DFT results

## cubic Co3IrN (Pm-3m, cubic)
DFT-r2SCAN results
magnetization M: 1.29 μB/atom

## monoclinic ClILaO6Y (P2/c, monoclinic)
DFT-r2SCAN results
magnetization M: 0.00 μB/atom

## monoclinic NbO4Tl (C2/c, monoclinic)
DFT-r2SCAN results
magnetization M: 0.00 μB/atom

## orthorhombic F9Rb2Sn3Tl (Amm2, orthorhombic)
DFT-PBEsol results
magnetization M: 0.00 μB/atom

## orthorhombic AlLi3SrTe4 (Pnma, orthorhombic)
DFT-r2SCAN results
magnetization M: 0.00 μB/atom

## orthorhombic AuBiLi2 (Cmcm, orthorhombic)
DFT-r2SCAN results
magnetization M: 0.00 μB/atom

## hexagonal CLu2Tl (P63/mmc, hexagonal)
DFT-r2SCAN results
magnetization M: 0.00 μB/atom

## trigonal IrKTe2 (P-3m1, trigonal)
DFT-r2SCAN results
magnetization M: 0.00 μB/atom

## orthorhombic CaNPSr2 (Ima2, orthorhombic)
DFT-r2SCAN results
magnetization M: 0.00 μB/atom

## orthorhombic Cu2Ga3Ru (Cmmm, orthorhombic)
DFT-PBE results
magnetization M: 0.00 μB/atom

## hexagonal Bi3SiZr5 (P63/mcm, hexagonal)
r²SCAN+rVV10 results
magnetization M: 0.00 μB/atom

## monoclinic BaF6Te (Pm, monoclinic)
DFT-r2SCAN results
magnetization M: 0.00 μB/atom

## Rb2CO3 (P63/mmc)
DFT-r2SCAN results
magnetization M: 0.00 μB/atom

## monoclinic HfO6SnSr2 (P21/m, monoclinic)
DFT-r2SCAN results
magnetization M: 0.00 μB/atom

## cubic Ba2MgO6Te (Fm-3m, cubic)
DFT-r2SCAN results
magnetization M: 0.00 μB/atom

## hexagonal AlLi3Lu3Si2 (P-62m, hexagonal)
DFT-r2SCAN results
magnetization M: 0.00 μB/atom